Calculations on a Ge dangling bond (backed by two Ge and one Si) with added H near the interface of SiO2 on relaxed Si0.25Ge0.75(001) (0.5 Å deep in Si₀.₂₅Ge₀.₇₅, measured from interface 2) with HSE06 (remark: one site in one model; a lower structure may be missing; this method missed its lab check) yield a binding energy (positive if bound) relative to interstitial H 8.6 Å into the Si0.25Ge0.75 (Fermi level at the VBM of Si0.25Ge0.75) of 2.06 eV, a binding energy (positive if bound) relative to interstitial H 8.6 Å into the Si0.25Ge0.75 (Fermi level at mid-gap of Si0.25Ge0.75) of 2.26 eV and a binding energy (positive if bound) relative to interstitial H 8.6 Å into the Si0.25Ge0.75 (Fermi level at the CBM of Si0.25Ge0.75) of 1.43 eV.